ZrTiN2 [Fd-3m] by r2SCAN => enthalpy of formation -1.89 eV per atom
chalcopyrite FeAgSe2 by r2SCAN+rVV10 => enthalpy of formation -0.28 eV per atom